Computed values

CdHg2S2Se (R3m) by DFT (PBEsol) => polycrystalline shear modulus in the Voigt-Reuss-Hill approximation 15.43 GPa, Young's modulus (Voigt–Reuss–Hill average) 42.46 GPa, stiffness matrix element C11 80.20 GPa, stiffness matrix element C12 49.22 GPa, stiffness matrix element C13 40.63 GPa, stiffness matrix element C33 89.67 GPa
trigonal Be3SeTe5Zn3 (P3m1) by DFT (PBEsol) (remark: doubtful) => one-third of the trace of the high-frequency dielectric tensor 7.915, average κL at 300 K 14.14 W/m-K, lattice thermal conductivity perpendicular to the c axis at 300 K 16.80 W/m-K, phonon thermal conductivity along the c-axis at 300 K 8.827 W/m-K, average lattice thermal conductivity of the isotopically pure crystal at 300 K 15.21 W/m-K, static refractive index n(0) averaged over directions 2.813